First-principles data

Task: estimate the HSE06 (partly with r2SCAN force constants) + T-matrix and Boltzmann transport result for substitutional Nb in diamond cubic elemental silicon (charge state +1, off-center Nb, free-carrier scattering neglected) (remark: the same calculation in r2SCAN missed its lab check on dopants that give free carriers; from a small supercell, whose images affect the defect strongly).
Answer: 300 K lattice thermal conductivity at a defect density of 1E17 cm-3 173 W/m·K, κ_lat(300 K) at a defect concentration of 1×10¹⁸ cm⁻³ 166 W/m·K, κ_ph (T = 300 K, n_def = 1 × 10¹⁹ cm⁻³) 133 W/m·K and lattice thermal conductivity κ_L (300 K, 1e20 defects/cm³) 67.9 W/m·K

Task: estimate the HSE06 ΔSCF result for an O atom (bonded to 1 Ga at 1.89 Å, 1 Zn at 2.19 Å and 2 In at 2.22 to 2.25 Å; 6.9 Å into the amorphous InGaZnO4 from the interface) in a stack of model 2 of an amorphous SiO2 film on amorphous InGaZnO4 (remark: atoms' shifts narrowly missed their lab check; one small model of the interface).
Answer: O 1s CLS vs. mean BE inside a-InGaZnO4 -0.14 eV

Q: What does LDA on r2SCAN+rVV10 geometries give for a free-standing (100) film of 6 cation layers cut from polar orthorhombic (Pca21) HfO2 (polar axis c, 1×2 cell, bare, doped with 2 La for Hf and 1 O vacancy per 51 Å² cell, dopants in the middle layers) (remark: not checked against measurements; the doped film is only metastable)?
A: The La dopant formation energy with hexagonal La2O3 as source and monoclinic HfO2 as sink is 0.876 eV per La and the magnitude of the change in the vacuum-level step ΔE_vac due to doping is 0.73 eV.

Q: What does transition-state theory on HSE06-D3(BJ)//r2SCAN+rVV10 give for the reaction [C4H7O2]* + Mo(CO)6 → [C4H7O2]Mo(CO)5* + CO at a full inhibitor layer of butanoic acid (bound by nPrCOOH + OH* → C4H7O2* + H2O; 4.5 per nm²), less one molecule per cell, on amorphous Al2O3 with 7.2×10¹⁴ OH/cm² (10 Pa gas pressure, 1.11 nm² cell) (remark: not checked against measurements; an unconfirmed saddle; one patch of a glass that a learned potential made; the reference layer relaxed to a lower form; the slab has a lower form; with estimated vibrations)?
A: The lg(r_net / s⁻¹) per site, competing pathways excluded, T = 150 °C is -12.2, the lg(r_net / s⁻¹) per site, competing pathways excluded, T = 250 °C is -10.1 and the lg(r_net / s⁻¹) per site, competing pathways excluded, T = 350 °C is -8.6.

Q: What does RPBE ΔSCF on r2SCAN+rVV10 geometries give for a C atom (in C4H10Al; bonded to 2 H, C and Al) of reacted AlEt3 (split into C4H10Al (on Mo) and C2H5 (on Mo)) on pristine molybdenum (110) substrate (0.89 nm⁻² coverage) (remark: its lab check passed, but had no case like this; other products may be lower)?
A: The C 1s BE (vs. E_F, one-point calibration to experiment) is 283.64 eV.

Q: What does r2SCAN+rVV10//rev-vdW-DF2 give for CH2C(O)CCHCHC* on Rh(211) (remark: the same calculation in rev-vdW-DF2 missed its lab check; the slab's lower magnetic state isn't used)?
A: The formation energy referenced to gas-phase CH4, H2O and H2 is 5.97 eV.

Task: estimate the r2SCAN meta-GGA result for the (20-21)[1-210] symmetric tilt grain boundary in hcp Ru.
Answer: radius of the largest sphere that contains no nucleus 2.03 angstrom

Q: What does r2SCAN+rVV10 give for a C atom (in C4H13N2Sn; bonded to 3 H and N; one of 4 alike) of the adsorbed product of the step O-Sn(NMe2)3* → O-SnH(NMe2)2* + MeN=CH2 (earlier: Sn(NMe2)4 binds at O-H and loses NMe2 as HNMe2) on (101) surface of α-cristobalite SiO2 with a single-silanol density of 4.9 nm⁻² (0.61 nm⁻² coverage) (remark: the product may have lower forms)?
A: The shortest C-H bond distance is 1.09 angstrom, the longest C–H bond length is 1.10 angstrom, the C-N bond distance is 1.47 angstrom and the vertical distance above the highest heavy atom of the adsorbate-free surface is 2.0 angstrom.